DFT results

Compound, Theory, γGB [J/m²], Work of separation (WoS) [J/m²], Segregation energy E_seg of the most weakly bound solute atom [eV], Grain boundary expansion [angstrom]
Σ = 5 (310) CSL boundary in Co with B and Hf segregants, DFT (PBE), -1.21, 4.84, -1.47, 1.20